Calculated properties

We ran PBEsol on strontium bismuth arsenide (SrBiAs) (Cmcm) and found that its formation enthalpy is -0.71 eV atom⁻¹.
We ran HSE06 on CdHg4Se3Te2 (Imm2) and found that its volume per atom is 31.7 Å^3/atom.
We ran optB88-vdW on Li2InGaSe4 (I-4) (at 3 GPa) and found that its volume per atom is 23.6 Å^3/atom.
When magnesium copper aluminum selenide (Mg<sub>2</sub>CuAlSe<sub>4</sub>) (I-42m) is calculated with PET-OMAD-S (machine-learned potential), the Hill-averaged shear modulus G<sub>H</sub> is 19.23 GPa, the isotropic Young's modulus in the Voigt–Reuss–Hill (VRH) scheme is 51.72 GPa, the second-order elastic constant C<sub>11</sub> is 70.53 GPa, the second-order elastic constant C<sub>12</sub> is 47.24 GPa, the second-order elastic constant C<sub>13</sub> is 47.68 GPa and the second-order elastic constant C<sub>33</sub> is 74.80 GPa.
When CNTa<sub>2</sub> (P3m1) (ε<sub>biax</sub> = -1% in the (0001) plane) is calculated with PBEsol, the volume per atom is 13.1 Å^3/atom.
When ClI<sub>3</sub>InNaRb<sub>2</sub> (Pm) is calculated with r2SCAN, the volume per atom is 41.4 Å^3/atom.
When Ti3Pd5 (P4/mmm) (+0.8% biaxial strain in the (110) plane) is calculated with MEAM (force field), the E(ε) − E(0) is 1.874 meV/atom and the direction-averaged in-plane stress σ<sub>ip</sub> (positive for tension) is 2.413 GPa.
We ran TM on Ti2Pt2GeSi (R3m) and found that its calculated band gap is 0.98 eV.